First-principles data

Compound	Space group	Theory	Result	measured
CsAs4O6I	P6/mmm	optB86b-vdW	density ρ 4.57 g/cc; E_compound − E_competing phases -47 meV/atom	-
Sr2Pd2Tl	Immm	r2SCAN meta-GGA	density ρ 7.55 g/cc; E_compound − E_competing phases 29 meV/atom; atomization energy per atom 3.37 eV per atom; D(EF) 0.48 per eV per atom	-
LaRhO3 (lanthanum rhodate)	R-3c	r2SCAN meta-GGA	density ρ 7.77 g/cc; E_compound − E_competing phases 20 meV/atom; atomization energy per atom 5.95 eV per atom	LaRhO3 (perovskite, Pnma): density = 7.866 g/cm³ (from unit-cell volume)
TaOsTe4	Pmn21	r2SCAN+rVV10	density ρ 9.34 g/cc; E_compound − E_competing phases 5 meV/atom; atomization energy per atom 4.78 eV per atom; D(EF) 0.36 per eV per atom	-